Calculated properties

BLYP gives the (111) surface plane of cubic CrIr₃ in #221 (4.4 Å slab) (remark: doubtful: it includes the strain energy of another functional's geometry) a surface energy per unit area of 1.97 J/m².
PBEsol predicts that the (100) surface of Tl2HgGeTe4 in I-42m (12.5 Å film) has a surface energy per unit area of 0.19 J/m².
r2SCAN gives the (100) surface plane of monoclinic SrGeV₂O₈ in #12 (4.2 Å slab) a surface energy per unit area of 1.79 J/m².
PBEsol gives the (112̄0) surface plane of rhombohedral CoCu₆Al in #166 (8.0 Å slab) a surface energy per unit area of 1.73 J/m².
PBEsol predicts that the (001) surface plane of monoclinic CeRuSn in #12 (14.4 Å slab) has a surface energy per unit area of 1.32 J/m².
PBEsol predicts that the (110) surface plane of tetragonal Mg₂Sc₃Cu in #123 (9.2 Å slab) has a surface energy per unit area of 1.21 J/m².
PBEsol predicts that the (001) surface plane of tetragonal NbIr₂ in #141 (18.0 Å slab) has a surface energy per unit area of 3.16 J/m².
HSE12+SOC predicts that the (110) surface of Ti4FeRh in P4/mmm (4.2 Å film) (remark: doubtful: it includes the strain energy of another functional's geometry) has a surface energy per unit area of 2.39 J/m².
r2SCAN gives the (010) surface plane of monoclinic Bi₃InSe₆ in #11 (4.1 Å slab) (remark: doubtful: it includes the strain energy of another functional's geometry) a surface energy per unit area of 0.18 J/m².
r2SCAN predicts that the (010) surface plane of orthorhombic TiV₃ in #63 (8.6 Å slab) has a surface energy per unit area of 2.28 J/m².
HSE06 gives the (100) surface plane of tetragonal dirubidium tetrachlorochromate in #139 (5.0 Å slab) (remark: doubtful: it includes the strain energy of another functional's geometry) a surface energy per unit area of 0.11 J/m².
r2SCAN gives the (112̄0) surface plane of rhombohedral CoAgCu₂ in #160 (7.8 Å slab) a surface energy per unit area of 1.36 J/m².
SevenNet-0 (machine-learned potential) predicts that the (010) surface plane of orthorhombic Ta₂Ni₂GeSi in #26 (21.2 Å slab) has a surface energy per unit area of 1.95 J/m².
PBEsol predicts that the (001) surface plane of tetragonal MgAgBi in #129 (20.6 Å slab) has a surface energy per unit area of 0.34 J/m².
HISS gives the (101̄1) surface plane of rhombohedral BaCaBiBr in #166 (4.5 Å slab) (remark: doubtful: it includes the strain energy of another functional's geometry) a surface energy per unit area of 0.37 J/m².
MACE-MPA-0 (machine-learned potential) predicts that the (110) surface plane of tetragonal Zr₂NbAu in #123 (4.8 Å slab) has a surface energy per unit area of 1.53 J/m².